Simulation summary

DFT-PBE run on ZrNi4Ag (F-43m, #216), on the lattice of ZrNi4Zn finished: density of states N(E) averaged over approximately E_F ± 0.2 eV = 0.628 states/eV per atom